Calculated properties

- CsCl-type NiAl, [110] axis strained uniaxially by +1%: PET-MAD-S 1.6 (machine-learned potential) (remark: without LO-TO splitting) highest-frequency Γ mode without LO–TO splitting 306 1/cm
- BaAl2SiSe6 in P1, +1.2% (010) biaxial strain: PBEsol (remark: without LO-TO splitting) highest-frequency Γ mode without LO–TO splitting 430 1/cm